Relaxed structures from a DFT study of interstitial H near the interface of amorphous SiO2 on monolayer MoS2

They can include metastable forms and reference structures, such as a clean host or a free molecule. Learned potentials proposed many of the starting structures, and made any amorphous part.

A periodic cell (H9Mo16O86S32Si41, charge +1), relaxed in r2SCAN+rVV10:
184
Lattice="12.6898 0 0 0 10.9897 0 0 0 22.2049" pbc="T T T"
S 0.686 0.049 1.465
S 7.042 0.049 1.462
S 10.213 0.044 1.469
S 3.862 0.051 1.451
S 2.275 2.805 1.459
S 5.461 2.8 1.459
S 8.635 2.794 1.47
S 11.798 2.798 1.469
S 0.694 5.546 1.476
S 3.867 5.539 1.468
S 7.048 5.538 1.475
S 10.226 5.537 1.486
S 2.288 8.281 1.498
S 5.459 8.286 1.467
S 8.636 8.296 1.477
S 11.792 8.283 1.48
Mo 0.697 1.879 3.021
Mo 3.867 1.886 3.005
Mo 7.043 1.879 3.02
Mo 10.216 1.875 3.028
Mo 2.284 4.628 3.029
Mo 5.455 4.625 3.023
Mo 8.635 4.62 3.032
Mo 11.804 4.625 3.035
Mo 0.691 7.372 3.038
Mo 3.875 7.365 3.028
Mo 7.053 7.374 3.024
Mo 10.213 7.371 3.038
Mo 2.279 10.131 3.019
Mo 5.45 10.129 3.013
Mo 8.624 10.12 3.026
Mo 11.798 10.119 3.03
S 7.032 0.05 4.577
S 10.203 0.04 4.576
S 0.697 0.051 4.583
S 3.858 0.069 4.554
S 2.286 2.792 4.576
S 5.452 2.792 4.574
S 8.629 2.787 4.587
S 11.807 2.794 4.573
S 0.697 5.541 4.596
S 3.872 5.537 4.585
S 7.044 5.539 4.58
S 10.213 5.535 4.593
S 2.288 8.298 4.583
S 5.46 8.288 4.561
S 8.624 8.291 4.591
S 11.797 8.291 4.596
H 4.957 9.255 6.528
H 11.874 6.491 7.105
O 11.247 1.238 7.168
O 4.861 9.983 7.158
H 11.02 0.355 7.482
O 11.147 3.82 7.701
O 11.203 6.503 7.798
H 10.455 8.297 7.779
O 9.935 9.113 7.876
O 7.393 9.771 8.02
Si 11.811 2.405 8.117
O 0.765 2.531 8.066
Si 5.851 10.036 8.418
H 5.768 3.164 8.633
Si 10.997 5.127 8.651
Si 8.599 8.993 8.775
O 5.589 0.525 9.097
O 8.22 7.456 9.097
O 3.153 1.727 9.156
O 9.503 5.179 9.265
Si 1.616 2.135 9.393
O 5.322 3.239 9.482
O 6.81 5.286 9.464
O 5.457 8.9 9.524
O 11.431 2.117 9.695
O 12.116 4.983 9.809
Si 8.216 6.013 9.784
O 0.925 0.769 9.983
Si 4.308 0.96 9.987
O 4.301 5.63 10.227
O 8.778 9.722 10.209
Si 5.563 4.645 10.262
O 1.748 5.982 10.415
O 1.451 3.362 10.478
Si 12.138 0.986 10.616
O 3.732 10.537 10.625
O 11.216 10.654 10.631
Si 0.71 4.79 10.756
Si 4.494 9.109 10.8
O 3.363 7.98 10.909
Si 3.158 6.395 11.065
O 9.112 1.163 11.195
Si 9.683 10.618 11.159
O 4.614 1.725 11.416
O 8.235 5.98 11.411
O 5.739 4.39 11.876
O 10.693 6.019 11.999
O 12.452 1.476 12.14
O 5.456 9.063 12.113
O 9.339 3.627 12.187
O 0.304 5.014 12.335
Si 8.72 2.151 12.415
Si 9.313 5.257 12.363
O 7.089 2.263 12.485
O 1.017 10.171 12.605
O 3.177 6.012 12.657
O 0.006 7.665 12.73
O 9.641 10.028 12.671
Si 3.994 1.293 12.827
O 2.409 1.437 12.848
Si 12.02 6.197 12.912
Si 0.93 0.759 13.003
Si 6.113 3.388 13.047
Si 0.836 8.824 13.495
Si 5.757 9.842 13.491
O 4.612 0.023 13.561
O 7.215 10.516 13.551
O 9.125 1.352 13.78
O 4.68 2.619 13.763
O 2.322 8.244 13.81
O 8.995 5.523 13.916
Si 8.795 10.737 13.867
Si 2.817 6.722 14.07
O 6.726 4.079 14.355
O 0.532 0.915 14.548
O 11.495 6.115 14.453
O 5.646 8.859 14.749
O 1.603 5.984 14.886
O 0.11 9.303 14.879
O 4.143 6.725 15.008
Si 9.986 6.087 15.064
O 2.904 3.898 15.26
O 9.236 10.122 15.267
Si 4.08 2.86 15.4
O 9.311 7.496 15.489
Si 0.286 10.728 15.634
O 3.55 1.414 15.821
Si 4.876 7.921 15.815
Si 6.82 3.76 15.951
Si 1.804 4.838 16.016
O 7.699 2.445 16.304
O 5.266 3.415 16.313
O 10.021 5.061 16.312
Si 9.202 8.888 16.303
O 0.543 3.894 16.438
O 11.705 0.175 16.478
O 3.79 8.831 16.601
O 1.604 10.707 16.571
O 7.443 4.991 16.785
O 5.923 7.362 16.929
Si 2.654 0.832 17.068
O 7.828 9.092 17.157
O 10.487 8.896 17.259
O 2.389 5.468 17.39
Si 8.93 4.96 17.505
O 9.576 1.096 17.591
Si 11.136 0.807 17.846
O 1.904 2.073 17.764
Si 8.385 2.149 17.773
Si 0.587 3.042 17.849
Si 6.656 8.35 18.013
O 3.659 0.082 18.073
O 11.958 2.174 18.149
Si 3.879 9.459 18.101
O 9.012 3.556 18.295
O 9.222 6.191 18.471
O 5.435 9.279 18.585
O 12.642 8.488 18.67
Si 11.131 9.075 18.732
H 6.844 0.824 18.778
O 7.274 1.68 18.842
O 0.88 4.096 19.036
Si 2.038 5.252 18.988
O 2.705 8.793 18.972
O 11.248 10.681 19.02
O 7.392 7.75 19.316
O 1.485 6.605 19.633
Si 1.294 8.206 19.552
Si 8.896 7.216 19.684
O 10.089 8.326 19.736
H 3.709 3.95 19.75
O 3.36 4.84 19.815
O 0.959 8.889 20.968
O 8.872 6.497 21.117
H 8.064 6.079 21.432
H 1.581 8.783 21.7

A periodic cell (H9Mo16O86S32Si41, charge +2, net moment 1 μB), relaxed in r2SCAN+rVV10:
184
Lattice="12.6898 0 0 0 10.9897 0 0 0 22.2049" pbc="T T T"
S 2.405 2.72 1.537
S 5.567 2.712 1.547
S 8.735 2.707 1.539
S 11.907 2.714 1.524
S 7.146 5.449 1.544
S 10.316 5.46 1.531
S 5.556 8.205 1.547
S 8.74 8.212 1.541
S 11.914 8.218 1.543
S 0.813 10.963 1.548
S 3.98 10.957 1.543
S 7.146 10.953 1.544
S 10.322 10.953 1.533
S 0.817 5.476 1.592
S 3.986 5.461 1.551
S 2.404 8.216 1.564
Mo 0.81 1.814 3.089
Mo 3.982 1.797 3.098
Mo 7.155 1.792 3.099
Mo 10.325 1.792 3.089
Mo 2.436 4.522 3.114
Mo 5.568 4.54 3.106
Mo 8.736 4.539 3.093
Mo 11.868 4.53 3.089
Mo 3.979 7.291 3.115
Mo 7.156 7.287 3.086
Mo 10.324 7.292 3.09
Mo 0.807 7.35 3.117
Mo 5.562 10.041 3.101
Mo 8.735 10.037 3.093
Mo 11.904 10.049 3.096
Mo 2.401 10.051 3.109
S 8.743 2.706 4.65
S 11.904 2.713 4.627
S 0.794 5.456 4.571
S 7.159 5.457 4.649
S 10.304 5.462 4.649
S 5.58 8.205 4.646
S 8.735 8.202 4.64
S 10.313 10.955 4.637
S 2.402 2.695 4.663
S 5.572 2.705 4.656
S 4.001 5.457 4.672
S 2.405 8.236 4.676
S 11.89 8.235 4.661
S 0.802 10.977 4.651
S 3.986 10.967 4.655
S 7.152 10.952 4.651
H 0.744 5.402 5.928
O 11.16 1.441 7.103
O 4.549 9.483 7.375
H 10.768 0.668 7.525
H 4.396 8.537 7.456
H 10.166 8.275 7.643
O 9.61 9.073 7.622
O 11.028 4.045 7.661
O 0.662 2.795 7.914
O 11.211 6.708 7.91
O 7.145 9.827 7.947
Si 11.72 2.631 8.06
H 11.985 7.151 8.276
Si 5.621 10.081 8.454
O 5.275 0.658 8.615
Si 10.872 5.296 8.703
Si 8.379 9.062 8.687
O 3.113 2.152 8.835
O 7.994 7.552 9.107
Si 1.567 2.344 9.215
O 9.344 5.321 9.199
O 5.529 3.116 9.433
Si 4.575 1.824 9.489
O 6.632 5.39 9.495
O 11.398 2.275 9.616
O 0.91 0.924 9.716
O 12.016 5.113 9.818
Si 8.043 6.107 9.807
O 5.526 9.306 9.858
O 8.748 9.85 10.037
Si 5.555 4.483 10.296
O 4.065 5.1 10.259
Si 12.14 1.075 10.443
O 1.333 3.449 10.391
O 1.667 6.044 10.448
O 11.183 10.764 10.359
O 3.723 7.62 10.655
Si 0.613 4.854 10.765
Si 9.684 10.705 11.008
O 9.101 1.233 11.105
O 4.421 1.5 11.061
Si 3.163 6.176 11.052
Si 4.533 8.928 11.069
O 3.453 10.11 11.293
O 8.157 6.067 11.417
O 5.887 4.344 11.879
O 12.44 1.461 11.983
O 10.596 5.947 12.021
Si 3.747 0.485 12.123
O 9.15 3.648 12.181
O 0.221 4.978 12.341
O 6.983 2.12 12.425
Si 8.607 2.129 12.37
Si 9.172 5.267 12.387
O 5.454 8.728 12.385
O 0.74 10.067 12.505
O 9.715 10.067 12.5
O 2.365 1.142 12.629
O 3.149 5.964 12.662
O 12.549 7.597 12.766
Si 0.843 0.659 12.878
Si 11.91 6.123 12.948
Si 6.072 3.284 13.085
O 4.775 0.081 13.311
Si 0.709 8.77 13.471
O 7.31 10.319 13.51
Si 5.786 9.818 13.552
O 9.091 1.308 13.701
O 4.66 2.79 13.72
O 2.235 8.231 13.688
Si 8.866 10.677 13.762
O 8.894 5.574 13.937
Si 2.794 6.745 14.041
O 0.465 0.88 14.423
O 6.899 3.886 14.352
O 11.426 5.997 14.489
O 1.607 6.023 14.907
O 4.154 6.835 14.929
O 0.079 9.284 14.889
O 5.539 9.116 14.973
Si 9.917 6.027 15.101
O 9.383 10.056 15.144
Si 4.076 2.855 15.241
O 2.862 3.886 15.284
O 9.322 7.452 15.573
Si 0.28 10.745 15.575
O 3.551 1.409 15.731
Si 4.829 7.97 15.859
Si 6.796 3.651 15.954
Si 1.811 4.854 16.018
O 5.226 3.389 16.263
O 9.942 4.983 16.334
Si 9.255 8.904 16.265
O 7.645 2.337 16.419
O 11.747 0.237 16.475
O 0.527 3.957 16.487
O 1.619 10.73 16.478
O 3.67 8.688 16.738
O 7.384 4.896 16.823
O 5.946 7.408 16.913
Si 2.675 0.857 16.971
O 7.874 9.164 17.101
O 10.536 8.931 17.244
O 2.405 5.517 17.388
Si 8.862 4.892 17.535
O 9.618 1.088 17.657
O 1.91 2.07 17.718
Si 11.188 0.832 17.859
Si 8.377 2.086 17.854
Si 0.625 3.062 17.862
O 3.647 0.094 18.014
Si 6.688 8.43 17.955
Si 3.865 9.482 18.137
O 11.994 2.199 18.211
O 8.968 3.515 18.377
O 9.172 6.128 18.509
O 5.454 9.339 18.551
H 6.718 0.85 18.735
O 0.006 8.48 18.722
Si 11.185 9.081 18.706
O 7.337 1.546 18.972
Si 2.102 5.271 18.976
O 11.339 10.681 19.027
O 0.966 4.097 19.069
O 2.724 8.902 19.136
H 4.044 4.24 19.33
O 7.439 7.845 19.269
Si 8.91 7.248 19.638
Si 1.34 8.193 19.619
O 1.553 6.6 19.707
O 10.139 8.319 19.712
O 3.462 4.869 19.765
O 8.844 6.588 21.126
O 1.024 8.726 21.136
H 8.204 5.875 21.209
H 0.869 9.674 21.197

A periodic cell (H9Mo16O86S32Si41, charge +2, net moment 1 μB), relaxed in r2SCAN+rVV10:
184
Lattice="12.6898 0 0 0 10.9897 0 0 0 22.2049" pbc="T T T"
S 12.08 2.662 1.549
S 2.561 2.672 1.565
S 5.735 2.678 1.634
S 8.907 2.661 1.565
S 0.987 5.418 1.557
S 4.153 5.435 1.578
S 7.308 5.424 1.579
S 10.484 5.411 1.556
S 2.575 8.166 1.576
S 5.729 8.18 1.575
S 8.902 8.173 1.561
S 12.075 8.155 1.563
S 0.98 10.909 1.567
S 4.143 10.916 1.571
S 7.319 10.915 1.571
S 10.488 10.904 1.556
Mo 4.104 1.736 3.139
Mo 7.365 1.731 3.142
Mo 10.499 1.747 3.114
Mo 0.971 1.757 3.116
Mo 2.565 4.502 3.124
Mo 8.904 4.496 3.119
Mo 12.079 4.499 3.1
Mo 10.484 7.245 3.108
Mo 0.977 7.251 3.111
Mo 4.147 7.262 3.139
Mo 7.327 7.262 3.12
Mo 2.562 9.994 3.129
Mo 5.731 10.011 3.133
Mo 8.905 9.991 3.12
Mo 12.078 9.987 3.109
Mo 5.73 4.555 3.152
S 5.734 2.668 4.613
S 12.079 2.678 4.646
S 2.533 2.674 4.688
S 8.941 2.668 4.686
S 0.967 5.416 4.664
S 4.129 5.441 4.699
S 7.341 5.443 4.688
S 10.495 5.413 4.657
S 2.55 8.169 4.684
S 5.744 8.179 4.682
S 8.912 8.162 4.669
S 12.074 8.158 4.663
S 0.963 10.912 4.671
S 4.133 10.906 4.69
S 7.334 10.895 4.694
S 10.496 10.899 4.655
H 5.733 2.649 5.973
O 11.026 1.454 7.116
O 4.495 9.444 7.398
H 10.704 0.651 7.539
H 4.31 8.511 7.54
O 9.541 9.101 7.65
O 10.921 4.04 7.664
H 10.107 8.309 7.685
O 0.564 2.775 7.9
O 11.061 6.724 7.851
H 11.97 7.033 7.925
O 7.082 9.868 7.965
Si 11.623 2.635 8.062
Si 5.551 10.099 8.459
O 5.181 0.682 8.554
Si 10.786 5.32 8.67
Si 8.306 9.085 8.707
O 3.026 2.167 8.814
O 7.889 7.576 9.107
Si 1.478 2.361 9.2
O 9.264 5.356 9.189
O 5.443 3.119 9.403
Si 4.484 1.828 9.466
O 6.558 5.389 9.473
O 11.324 2.289 9.627
O 0.842 0.943 9.733
O 11.952 5.164 9.768
Si 7.96 6.126 9.798
O 5.464 9.382 9.89
O 8.677 9.85 10.069
O 3.989 5.099 10.245
Si 5.479 4.486 10.277
O 1.256 3.487 10.357
O 1.608 6.082 10.428
O 11.116 10.78 10.373
Si 12.069 1.094 10.455
O 3.704 7.622 10.629
Si 0.541 4.898 10.724
O 4.345 1.48 11.03
Si 3.103 6.193 11.033
Si 9.62 10.715 11.025
O 9.034 1.244 11.113
Si 4.471 8.943 11.082
O 3.365 10.097 11.32
O 8.066 6.078 11.408
O 5.815 4.341 11.856
O 12.369 1.488 11.993
O 10.511 5.966 11.998
Si 3.672 0.488 12.12
O 9.07 3.665 12.178
O 0.144 5.012 12.3
O 6.912 2.125 12.421
Si 8.536 2.144 12.373
Si 9.091 5.286 12.376
O 5.39 8.738 12.399
O 0.665 10.092 12.502
O 9.656 10.087 12.521
O 2.299 1.16 12.627
O 3.088 5.991 12.645
O 12.464 7.624 12.75
Si 0.774 0.682 12.882
Si 11.831 6.146 12.918
Si 6.001 3.293 13.072
O 4.715 0.101 13.3
Si 0.631 8.789 13.46
O 7.246 10.333 13.524
Si 5.721 9.837 13.559
O 9.019 1.331 13.709
O 4.589 2.801 13.706
O 2.156 8.246 13.674
Si 8.801 10.699 13.778
O 8.818 5.601 13.925
Si 2.724 6.764 14.027
O 6.826 3.906 14.335
O 0.403 0.898 14.428
O 11.356 6.007 14.462
O 1.54 6.033 14.888
O 4.082 6.86 14.918
O 0.007 9.299 14.883
O 5.46 9.145 14.982
Si 9.852 6.047 15.083
Si 4.006 2.867 15.227
O 9.319 10.085 15.163
O 2.785 3.89 15.264
O 9.271 7.477 15.558
Si 0.217 10.756 15.575
O 3.491 1.42 15.723
Si 6.724 3.675 15.938
Si 4.756 7.987 15.859
Si 1.741 4.864 16
O 5.154 3.414 16.246
O 9.874 5.003 16.317
Si 9.199 8.919 16.271
O 7.571 2.36 16.404
O 11.689 0.246 16.482
O 0.456 3.971 16.475
O 1.561 10.735 16.468
O 3.597 8.694 16.746
O 7.316 4.92 16.804
O 5.877 7.423 16.908
Si 2.612 0.867 16.961
O 7.816 9.166 17.108
O 10.48 8.939 17.251
O 2.343 5.526 17.366
Si 8.793 4.915 17.517
O 9.551 1.115 17.635
O 1.84 2.079 17.701
Si 8.307 2.109 17.838
Si 0.559 3.076 17.849
Si 11.117 0.853 17.855
O 3.585 0.11 18.007
Si 6.622 8.438 17.955
Si 3.8 9.498 18.137
O 11.926 2.219 18.205
O 8.896 3.539 18.361
O 9.105 6.152 18.491
O 5.39 9.353 18.548
H 6.65 0.871 18.719
Si 11.114 9.105 18.72
O 12.629 8.516 18.763
O 7.271 1.566 18.957
Si 2.043 5.284 18.955
O 11.251 10.707 19.03
O 0.908 4.11 19.055
O 2.661 8.928 19.144
H 3.994 4.266 19.299
O 7.365 7.849 19.273
Si 8.841 7.258 19.633
Si 1.286 8.206 19.632
O 3.407 4.886 19.74
O 1.492 6.612 19.684
O 10.06 8.339 19.716
O 8.79 6.579 21.114
H 8.185 5.835 21.181
O 1.009 8.708 21.168
H 0.924 9.662 21.26

A periodic cell (H9Mo16O86S32Si41, charge -1), relaxed in r2SCAN+rVV10:
184
Lattice="12.6898 0 0 0 10.9897 0 0 0 22.2049" pbc="T T T"
S 5.585 8.308 1.416
S 10.308 0.049 1.472
S 0.774 0.056 1.466
S 3.956 0.061 1.452
S 7.142 0.059 1.456
S 2.376 2.822 1.503
S 5.546 2.817 1.5
S 8.724 2.802 1.482
S 11.895 2.805 1.482
S 0.811 5.535 1.513
S 3.956 5.503 1.503
S 7.117 5.525 1.507
S 10.316 5.535 1.506
S 2.351 8.303 1.454
S 8.731 8.292 1.478
S 11.882 8.278 1.489
Mo 3.976 7.399 2.9
Mo 0.785 1.869 3.033
Mo 3.962 1.869 3.032
Mo 7.143 1.869 3.03
Mo 10.307 1.878 3.037
Mo 0.793 7.381 3.04
Mo 7.133 7.386 3.018
Mo 10.305 7.377 3.046
Mo 2.37 10.128 3.01
Mo 5.551 10.126 2.997
Mo 8.716 10.119 3.023
Mo 11.89 10.118 3.032
Mo 2.405 4.617 3.114
Mo 5.513 4.615 3.107
Mo 8.721 4.616 3.052
Mo 11.902 4.624 3.053
S 2.428 8.267 4.548
S 5.513 8.262 4.532
S 0.791 0.032 4.59
S 3.96 0.034 4.561
S 7.124 0.031 4.58
S 10.293 0.035 4.572
S 2.37 2.747 4.609
S 5.556 2.75 4.606
S 8.722 2.78 4.601
S 11.899 2.791 4.585
S 10.306 5.541 4.6
S 0.779 5.559 4.624
S 7.143 5.558 4.604
S 8.705 8.295 4.588
S 11.897 8.293 4.601
S 3.964 5.343 4.867
H 3.962 4.229 5.737
H 4.993 9.007 6.589
H 11.539 6.545 6.953
O 11.161 1.331 7.128
O 4.676 9.573 7.308
H 10.825 0.495 7.469
O 10.983 3.929 7.68
H 10.287 8.366 7.723
O 11.027 6.606 7.769
O 9.761 9.178 7.816
O 0.651 2.709 7.93
Si 11.709 2.53 8.043
O 7.244 9.872 8.045
Si 5.685 10.082 8.443
Si 10.838 5.234 8.631
O 5.324 0.638 8.772
Si 8.459 9.078 8.765
O 3.123 2.125 8.891
O 8.06 7.547 9.107
Si 1.565 2.314 9.219
O 9.351 5.272 9.269
Si 4.586 1.83 9.542
O 5.521 3.136 9.464
O 6.629 5.413 9.506
O 11.409 2.218 9.632
O 0.944 0.896 9.786
O 11.992 5.119 9.764
Si 8.059 6.104 9.799
O 5.506 9.235 9.812
O 8.747 9.786 10.194
Si 5.55 4.512 10.302
O 4.067 5.138 10.286
O 1.319 3.449 10.375
O 11.211 10.726 10.439
Si 12.158 1.048 10.468
O 1.649 6.043 10.456
Si 0.579 4.855 10.705
O 3.66 7.65 10.765
Si 4.539 8.943 11.048
O 4.426 1.576 11.139
Si 3.129 6.181 11.075
Si 9.717 10.682 11.082
O 9.132 1.217 11.156
O 3.498 10.16 11.286
O 8.129 6.079 11.422
O 5.882 4.361 11.893
O 12.448 1.454 12.014
O 10.573 5.986 12.001
Si 3.767 0.512 12.154
O 9.159 3.661 12.188
O 0.182 4.97 12.295
O 6.994 2.132 12.415
Si 8.618 2.143 12.384
Si 9.161 5.287 12.369
O 5.485 8.76 12.359
O 0.774 10.061 12.526
O 9.769 10.098 12.601
O 2.379 1.137 12.689
O 3.103 5.926 12.688
O 12.565 7.595 12.753
Si 0.853 0.656 12.9
Si 11.902 6.128 12.907
Si 6.074 3.288 13.08
O 4.783 0.079 13.348
Si 0.718 8.759 13.479
Si 5.806 9.819 13.547
O 7.323 10.347 13.518
O 9.077 1.351 13.745
O 4.673 2.78 13.731
O 2.234 8.209 13.724
Si 8.869 10.717 13.815
O 8.888 5.592 13.923
Si 2.792 6.718 14.065
O 6.91 3.878 14.349
O 0.452 0.865 14.442
O 11.426 6.008 14.455
O 4.175 6.814 14.918
O 0.068 9.268 14.891
O 1.627 6.011 14.971
O 5.583 9.076 14.953
Si 9.921 6.051 15.075
O 9.342 10.107 15.214
Si 4.087 2.843 15.251
O 2.847 3.845 15.272
O 9.332 7.487 15.529
Si 0.291 10.722 15.589
O 3.59 1.393 15.756
Si 4.852 7.949 15.85
Si 6.8 3.656 15.954
Si 1.839 4.82 16.06
O 5.229 3.411 16.254
O 9.954 5.006 16.303
Si 9.241 8.908 16.29
O 7.631 2.336 16.429
O 1.659 10.69 16.441
O 11.781 0.216 16.51
O 0.539 3.946 16.523
O 3.693 8.684 16.707
O 7.404 4.904 16.798
O 5.95 7.376 16.912
Si 2.692 0.823 16.976
O 7.856 9.127 17.125
O 10.521 8.931 17.25
O 2.482 5.431 17.424
Si 8.881 4.912 17.515
O 9.63 1.102 17.617
O 1.892 2.018 17.701
Si 11.187 0.819 17.881
Si 8.395 2.099 17.855
Si 0.635 3.032 17.892
O 3.651 0.053 18.018
Si 6.68 8.383 17.983
Si 3.859 9.439 18.137
O 11.991 2.188 18.225
O 9.008 3.53 18.338
O 9.185 6.168 18.451
O 5.442 9.29 18.559
O 12.675 8.477 18.652
Si 11.167 9.07 18.724
H 6.717 0.914 18.809
O 7.391 1.571 18.999
Si 2.121 5.239 19.012
O 11.294 10.671 19.039
O 0.996 4.052 19.095
O 2.719 8.826 19.096
O 7.419 7.794 19.292
O 1.491 6.583 19.63
Si 1.294 8.187 19.587
Si 8.901 7.208 19.662
O 10.122 8.293 19.702
O 3.498 4.838 19.75
H 3.536 4.829 20.712
O 0.877 8.827 20.997
O 8.882 6.492 21.091
H 8.075 6.149 21.49
H 1.468 8.74 21.761

A periodic cell (H9Mo16O86S32Si41, charge -1), relaxed in r2SCAN+rVV10:
184
Lattice="12.6898 0 0 0 10.9897 0 0 0 22.2049" pbc="T T T"
S 7.172 0.101 1.433
S 8.801 2.902 1.432
S 0.843 0.143 1.504
S 10.36 0.128 1.472
S 4.003 0.17 1.529
S 2.442 2.893 1.536
S 5.561 2.902 1.531
S 11.957 2.896 1.479
S 0.848 5.645 1.507
S 4.016 5.614 1.543
S 7.152 5.602 1.529
S 10.361 5.632 1.504
S 2.431 8.393 1.544
S 5.588 8.37 1.503
S 8.762 8.36 1.486
S 11.933 8.376 1.508
Mo 7.214 1.955 2.916
Mo 10.354 1.976 3.015
Mo 8.774 4.692 3.045
Mo 11.946 4.723 3.05
Mo 5.604 10.221 3.043
Mo 8.753 10.201 3.014
Mo 0.826 1.974 3.057
Mo 4.014 2.004 3.134
Mo 2.409 4.728 3.088
Mo 5.566 4.687 3.141
Mo 0.827 7.47 3.073
Mo 4.007 7.464 3.072
Mo 7.181 7.454 3.054
Mo 10.349 7.467 3.054
Mo 2.417 10.234 3.08
Mo 11.939 10.213 3.051
S 0.818 0.149 4.623
S 4.019 0.132 4.632
S 10.32 0.137 4.558
S 7.181 0.19 4.562
S 2.379 2.895 4.643
S 8.727 2.85 4.568
S 11.919 2.894 4.588
S 0.815 5.643 4.633
S 7.206 5.628 4.627
S 10.349 5.626 4.599
S 2.416 8.392 4.629
S 5.609 8.388 4.595
S 8.755 8.39 4.599
S 11.925 8.391 4.621
S 3.982 5.656 4.654
S 5.428 2.975 4.895
H 4.46 3.525 5.766
H 4.965 8.935 6.65
H 10.983 6.369 6.777
H 10.514 0.874 7.027
O 11.395 1.232 7.165
O 4.64 9.408 7.43
O 10.936 3.877 7.702
O 11.008 6.532 7.734
H 10.307 8.3 7.75
O 9.718 9.072 7.764
O 0.674 2.738 7.946
O 7.232 9.814 8.04
Si 11.741 2.52 8.051
Si 5.685 10.034 8.473
Si 10.81 5.195 8.644
O 5.309 0.606 8.7
Si 8.453 9.017 8.754
O 3.134 2.124 8.894
O 8.033 7.501 9.143
Si 1.579 2.319 9.232
O 9.331 5.214 9.31
Si 4.592 1.776 9.525
O 5.545 3.071 9.482
O 6.606 5.372 9.521
O 11.421 2.216 9.64
O 0.96 0.899 9.79
O 11.988 5.129 9.757
Si 8.038 6.056 9.826
O 5.562 9.298 9.91
O 8.776 9.747 10.164
Si 5.539 4.453 10.308
O 4.04 5.042 10.289
O 1.326 3.454 10.385
O 11.229 10.706 10.445
Si 12.166 1.034 10.462
O 1.653 6.047 10.46
Si 0.577 4.859 10.699
O 3.753 7.572 10.7
O 9.13 1.174 11.15
O 4.431 1.464 11.109
Si 3.146 6.14 11.056
Si 4.557 8.888 11.08
Si 9.73 10.644 11.067
O 3.465 10.057 11.339
O 8.104 6.026 11.451
O 5.873 4.314 11.899
O 12.455 1.437 12.013
O 10.555 5.947 12.018
Si 3.76 0.438 12.153
O 9.155 3.612 12.201
O 0.179 4.961 12.289
O 6.992 2.083 12.416
Si 8.617 2.092 12.383
Si 9.148 5.237 12.386
O 5.464 8.678 12.416
O 0.751 10.036 12.527
O 9.766 10.05 12.585
O 2.385 1.092 12.685
O 3.127 5.922 12.675
O 12.532 7.574 12.768
Si 0.851 0.629 12.897
Si 11.887 6.098 12.916
Si 6.072 3.237 13.078
O 4.789 0.031 13.347
Si 0.699 8.734 13.479
O 7.324 10.283 13.523
Si 5.803 9.77 13.569
O 9.074 1.294 13.742
O 4.669 2.726 13.718
O 2.217 8.185 13.716
Si 8.872 10.66 13.806
O 8.881 5.534 13.943
Si 2.788 6.7 14.053
O 0.462 0.84 14.444
O 6.896 3.833 14.351
O 11.421 5.956 14.467
O 1.617 5.973 14.935
O 4.156 6.802 14.932
O 0.06 9.242 14.896
O 5.575 9.062 14.995
Si 9.916 5.998 15.089
Si 4.07 2.798 15.229
O 2.83 3.8 15.234
O 9.353 10.051 15.205
O 9.333 7.436 15.542
Si 0.276 10.698 15.588
O 3.564 1.352 15.735
Si 4.836 7.927 15.873
Si 6.78 3.615 15.954
Si 1.823 4.778 16.018
O 5.204 3.368 16.246
O 9.939 4.959 16.325
Si 9.254 8.862 16.291
O 7.612 2.3 16.435
O 11.752 0.196 16.491
O 0.521 3.906 16.487
O 1.629 10.666 16.468
O 3.679 8.658 16.736
O 7.378 4.867 16.8
O 5.936 7.351 16.935
Si 2.678 0.798 16.968
O 7.871 9.089 17.13
O 10.54 8.888 17.247
O 2.47 5.382 17.381
Si 8.852 4.878 17.526
O 9.609 1.071 17.625
O 1.895 2.008 17.693
Si 11.17 0.79 17.87
Si 8.371 2.064 17.864
Si 0.619 3.007 17.862
O 3.651 0.05 18.013
Si 6.682 8.365 17.989
O 11.98 2.159 18.204
Si 3.865 9.438 18.151
O 8.966 3.498 18.357
O 9.151 6.138 18.459
O 5.455 9.299 18.553
O 12.685 8.46 18.697
Si 11.171 9.04 18.729
H 6.822 0.749 18.861
O 7.355 1.536 19
Si 2.122 5.198 18.977
O 11.288 10.644 19.029
O 0.982 4.027 19.064
O 2.73 8.852 19.131
O 7.41 7.786 19.308
O 1.555 6.568 19.576
Si 1.323 8.163 19.604
Si 8.889 7.186 19.67
O 10.117 8.263 19.697
H 3.782 3.935 19.829
O 3.447 4.833 19.821
O 0.92 8.734 21.047
O 8.875 6.472 21.099
H 8.067 6.17 21.53
H 1.548 8.674 21.782
